Computed values

We ran r²SCAN+rVV10 on Rh(100) surface (remark: the program warned about an electronic state) and found that its d-band centroid of outermost-layer Rh measured from the Fermi level is -1.83 eV.
We ran PBEsol on a coherently strained Rh monolayer on Cu(111) (remark: the added element's arrangement is assumed) and found that its d-band centroid of outermost-layer Rh measured from the Fermi level is -1.93 eV.